DFT results

We ran ωB97M-V//r2SCAN+rVV10 on the reaction [C6H13S]* + Hf(NMe2)4 → NMe2* + [C6H13S]Hf(NMe2)3 (Hf(NMe2)4 = tetrakis(dimethylamido)hafnium) at a full inhibitor layer of hexanethiol (bound by HexSH + OH* → C6H13S* + H2O; 4.2 per nm²), less one molecule per cell, on amorphous HfO₂ with 6.7 OH/nm² (simulation cell cross-section 1.19 nm²) (remark: not checked against measurements; in the adsorbed product the ligand only bridges to the surface; one patch of a glass that a learned potential made) and found that its reaction energy (from the separated reactants to the adsorbed products) is -0.46 eV. We ran ωB97X-D3(BJ) on gaseous InMe(NMe2)2⁺ (doublet, cation of: bis(dimethylamido)(methyl)indium) and found that its Hirshfeld charge on the In atom is 0.72 e, its Hirshfeld charge on the methyl ligand is -0.04 e, its least positive Hirshfeld charge on one dimethylamido ligand is -0.07 e, its most positive Hirshfeld charge on one dimethylamido ligand is 0.38 e, its Hirshfeld spin population on the In atom is 0.01 and its Hirshfeld spin population on the methyl ligand is 0.00. When a V_O+2H complex in a-InZnO (In:Zn = 1:2) is calculated with HSE (remark: a learned potential made the glass; not checked against measurements; the RPA puts such levels lower in energy), the standard deviation over sites of the transition level (+2/0) is 0.17 eV and the standard deviation over sites of the transition level (+2/0, after any downhill hop at each charge) is 0.17 eV. When Si_Ga at the (110) APB in gallium phosphide (No. 216) (laterally shifted from the ideal geometry, q = +1, referenced to the corresponding bulk site) is calculated with r2SCAN (VASP) (remark: not checked against measurements; the reference site may not be converged), the site energy (0.9 Å from the fault's middle, beside 3 P and 1 Ga) is -0.136 eV, the site energy (2.9 Å from the fault's middle, beside 4 P) is 0.118 eV, the site energy (4.9 Å from the fault's middle, beside 4 P) is -0.035 eV and the site energy (6.8 Å from the fault's middle, beside 4 P) is 0.056 eV. We ran r²SCAN on an O atom (bonded to 3 In and 1 Zn; 3.59 Å from the defect) at interstitial H (charge +1; as a hydroxyl; nearest metals Zn at 2.4 Å, Zn at 2.4 Å, Zn at 2.5 Å, Zn at 2.7 Å and Zn at 2.8 Å) in amorphous 1:1:4 indium-gallium-zinc oxide (remark: such values missed their lab check; a learned potential made the glass; the sign means little, as η is near 1) and found that its quadrupole coupling C_Q of ¹⁷O is -1.29 MHz and its field-gradient asymmetry η is 0.91. When an O atom (bonded to 3 Al at 1.78 to 1.84 Å; 3.4 Å from the defect's centre; 4.6 Å into the amorphous Al2O3 from the interface) at an O vacancy (charge +2; 5.2 Å into the amorphous Al2O3 from the interface) in a stack of amorphous Al₂O₃ capped with amorphous ZrO₂ is calculated with r2SCAN ΔSCF on HSE06 geometries (remark: atoms' shifts narrowly missed their lab check; one small model of the interface; includes a wider rearrangement of the stack; includes this model's interface dipole), the core-level O 1s binding-energy shift (relative to the mean line inside the amorphous ZrO2 without the defect) is 2.12 eV. When gaseous GaMe2(OCH2CF3)⁺ (doublet, cation of: dimethyl(2,2,2-trifluoroethoxo)gallium) is calculated with ωB97X-D3(BJ), the Hirshfeld charge on the Ga atom is 0.65 e, the least positive Hirshfeld charge on one methyl ligand is 0.07 e, the most positive Hirshfeld charge on one methyl ligand is 0.26 e, the Hirshfeld charge on the 2,2,2-trifluoroethoxo ligand is 0.03 e, the Hirshfeld spin population on the Ga atom is 0.13 and the lowest Hirshfeld spin population on one methyl ligand is 0.13. When the reaction TiCpCl* → TiCl* + (Cp)* on Si-terminated C54-TiSi2(111) precovered with 8.8 Si per nm² (1.36 nm² cell) is calculated with harmonic transition-state theory on RPBE//rev-vdW-DF2 (remark: the saddle is mainly another motion than the bond's breaking), the log10 of the forward rate constant in s⁻¹ (200 °C) is 1.1, the log10 of the forward rate constant in s⁻¹ (300 °C) is 3.3, the log10 of the forward rate constant in s⁻¹ (400 °C) is 4.8 and the log10 of the backward rate constant in s⁻¹ (300 °C, per site at unit coverages) is 12.5. We ran HSE06 on r2SCAN+rVV10 geometries on 2H-WSe2 (P63/mmc) with Nb on 4.17% of the W sites (6.7×10²⁰ cm⁻³) (bulk layered crystal, periodic array of neutral dopants, at the undoped r2SCAN+rVV10 lattice, no spin-orbit coupling) (remark: not checked against measurements) and found that its energy of the conduction valley at 0.25 of the way from K to H relative to the band edge (undoped host) is 0.256 eV, its change on doping in the energy of the conduction valley at 0.25 of the way from K to H relative to the band edge is 0.018 eV, its depth of the valence valley at K below the valence band edge (undoped host) is 0.190 eV and its change on doping in the depth of the valence valley at K below the valence band edge is -0.018 eV. We ran r2SCAN+rVV10 on the reaction BH3(g) → BH2* + H* (dissociative adsorption) at the two atoms of one dimer (bare Ge and bare Ge) on bare Si(001)-2×1 capped with three atomic layers of Ge (periodic surface cell, 2.36 nm²) (remark: this method missed its lab check on barriers) and found that its activation barrier (from the adsorbed state) is 0.13 eV, its transition-state energy (relative to the separated reactants) is -1.31 eV and its reverse barrier is 0.14 eV. When a single Zn-for-Mo substitution 0.6 Å under the terminating Si plane of Mo₃Si(110) is calculated with RPBE on rescaled rev-vdW-DF2 geometries (remark: the same calculation in rev-vdW-DF2 missed its lab check on pure metals), the substitution energy (Zn taken from solid Zn, Mo returned to solid Mo) is 0.71 eV and the segregation energy (from the like site 4.1 Å deep, negative if this site is favored) is -0.96 eV. We ran rev-vdW-DF2 on CH₄ adsorbed on I-precovered Ru(0001) with 5.9 I atoms per nm² (cell cross-section 1.02 nm^2) and found that its net Bader charge on the adsorbate is -0.03 e, its work function change on adsorption is -0.01 eV and its highest harmonic wavenumber of the adsorbate is 3052 cm-1. We ran a collision-limit estimate on ωB97M-V//PBE0-D3(BJ) on the gas-phase reaction Ag(OEt) → Ag + OEt (remark: not checked against measurements) and found that its log10 of an upper bound on the high-pressure rate constant in s⁻¹ (200 °C) is -3.7, its log10 of an upper bound on the high-pressure rate constant in s⁻¹ (300 °C) is -0.2 and its log10 of an upper bound on the high-pressure rate constant in s⁻¹ (400 °C) is 2.3. We ran RPBE on rescaled r2SCAN geometries on a suspended (100)-oriented film, 2.98 nm in thickness, of tantalum (No. 229) (18 monolayers, 300 K, transport along [011]) (remark: not checked against measurements) and found that its ballistic conductance per width (Fermi level shifted by -0.2 eV) is 57.7 G₀/nm, its ballistic conductance per width (Fermi level shifted by -0.1 eV) is 53.7 G₀/nm, its ballistic conductance per width (Fermi level shifted by +0.1 eV) is 45.0 G₀/nm and its ballistic conductance per width (Fermi level shifted by +0.2 eV) is 41.7 G₀/nm. When a Zn atom (bonded to 3 O; to 4 O without the defect; 2.55 Å from the defect) at an O vacancy holding two H (charge +2; as one H on metal and a hydroxyl; the missing O was bonded to 2 In and 1 Zn; nearest metals In at 2.0 Å, Zn at 2.5 Å, Zn at 2.8 Å, Zn at 3.7 Å and Ga at 4.0 Å) in amorphous InGaZnO4 of low density (4.75 g/cm³) is calculated with HSE06 on r2SCAN geometries (remark: such values missed their lab check; a learned potential made the glass; includes a lasting rearrangement of the glass), the quadrupole coupling C_Q of ⁶⁷Zn is 57.8 MHz. When gaseous AlF3(SMe2)⁺ (doublet, in loosely held pieces, cation of: (dimethyl sulfide)trifluoroaluminium) is calculated with ωB97X-D3(BJ), the shortest Al-F distance is 1.624 Å and the Al-S distance is 4.382 Å. We ran TASK on H interstitial near the amorphous Al₂O₃/amorphous InGaZnO₄ interface (host a-InGaZnO₄, depth from interface 1: 0.8 Å, bonded neighbors: 1 O at q = +1, 1 Ga and 1 Zn at q = -1) (remark: one site in one model; shallow levels aren't counted) and found that its stable charge across the gap of amorphous InGaZnO4 is 1 e. We ran rev-vdW-DF2 on the reaction CH3N(CH2)CH3* → CH3N(CH)CH3* + H* on Al/Co-terminated CoAl(110) and found that its C-H distance in the transition state (breaking bond) is 1.64 Å, its magnitude of the transition state's imaginary frequency (rigid slab) is 749 cm-1, its net Bader charge on the adsorbate in the transition state is -0.71 e and its zero-point correction to the forward barrier is -0.11 eV. When the SnI₂⁻ + Br dissociation channel of electron attachment to an isolated SnBrI₂ molecule is calculated with r2SCAN-D4//ωB97X-D3(BJ) (remark: not checked against measurements), the thermochemical threshold energy at 0 K is -0.16 eV. When the reaction BuSH → SBu* + H* (by S-H scission, opening one of the surface's Si-O bonds; BuSH = butanethiol) on NH₂-terminated α-cristobalite SiO₂(101) (4.9 NH₂/nm²) (lateral cell area 1.63 nm², under 10 Pa of gas) is calculated with transition-state theory on rev-vdW-DF2//r2SCAN+rVV10 (remark: this method missed its lab check on sticking probabilities; the product can fall back, so it assumes a further step that takes 1 s; the slab has a lower form; the surface is metastable, as it has a lower form; with estimated vibrations), the log10 of the net rate per site in s⁻¹, ignoring competing reactions (150 °C) is -31.1, the log10 of the net rate per site in s⁻¹, ignoring competing reactions (250 °C) is -28.1, the log10 of the net rate per site in s⁻¹, ignoring competing reactions (350 °C) is -26.0 and the log10 of the net rate per site in s⁻¹, ignoring competing reactions (450 °C) is -24.6. We ran ωB97M-V//ωB97X-D3(BJ) on gaseous SiCl3(NHtBu) (name: (tert-butylamino)trichlorosilane) and found that its N 2p share of the orbital emptied by vertical ionization is 68 %, its C 2p share of the orbital emptied by vertical ionization is 14 %, its Cl 3p share of the orbital emptied by vertical ionization is 10 % and its root-mean-square radius of the orbital emptied by vertical ionization is 1.7 Å. When an adlayer of CH3C on Si-terminated HfSi(210) (axes b < c < a) (1.07 nm² cell) is calculated with r2SCAN+rVV10//rev-vdW-DF2 (remark: not checked against measurements), the mean formation energy per adsorbate (0.9 per nm², against CH4(g) and H2(g)) is 1.83 eV, the mean formation energy per adsorbate (1.9 per nm², against CH4(g) and H2(g)) is 1.78 eV, the mean formation energy per adsorbate (3.7 per nm², against CH4(g) and H2(g)) is 1.81 eV, the mean formation energy per adsorbate (5.6 per nm², against CH4(g) and H2(g)) is 2.00 eV, the mean formation energy per adsorbate (6.5 per nm², against CH4(g) and H2(g)) is 2.09 eV and the mean formation energy per adsorbate (7.5 per nm², against CH4(g) and H2(g)) is 2.16 eV. When C54 TiGe2 (Fddd) (with a the shortest axis and c the longest) is calculated with RPBE (remark: not checked against measurements), the ballistic conductance per area (across the (001) plane) is 0.469 ×10¹⁵ S/m², the ballistic conductance per area (across the (100) plane) is 0.563 ×10¹⁵ S/m², the ballistic conductance per area (across the (010) plane) is 0.487 ×10¹⁵ S/m², the ballistic conductance per area (across the (110) plane) is 0.543 ×10¹⁵ S/m², the ballistic conductance per area (across the (101) plane) is 0.533 ×10¹⁵ S/m² and the ballistic conductance per area (across the (011) plane) is 0.518 ×10¹⁵ S/m². When the etch step (*Si)GeBr3 + HF(g) + H2O(g) → *SiH + GeBr3F(g) + H2O(g) (HF breaking the last Ge-Si back bond, with H2O as the proton's relay) on Si(111):H (1 H per top Si) (supercell cross-section 1.15 nm²) is calculated with rev-vdW-DF2//r2SCAN+rVV10 (remark: r2SCAN+rVV10 missed its lab check on barriers), the activation barrier (from the adsorbed state) is 2.60 eV, the transition-state energy (relative to the separated reactants) is 1.80 eV and the reverse barrier (from the adsorbed products) is 1.90 eV.